Calculations on selenium on the niobium site (Se(Nb)) in fergusonite LaNbO4 (substitution level 1/4) with PET-OMat-S (machine-learned potential) (remark: doubtful) yield a ΔE_sub of 7.7 eV.
With r2SCAN, we obtain for vanadium on the tungsten site in orthorhombic W2C (substitution level 1/16) a ΔE_sub of -1.2 eV.
Calculations on a (10-11) slab of RhPt2Al4 (R-3m) (film 10.8 angstroms in thickness) with PBEsol yield an electronic density of states near the Fermi level (within about 0.2 eV) of 0.193 states/eV per atom.
Calculations on mercury on the cadmium site (Hg(Cd)) in cinnabar-phase CdTe (substitution level 1/12) with r2SCAN yield a ΔE_sub of 0.7 eV.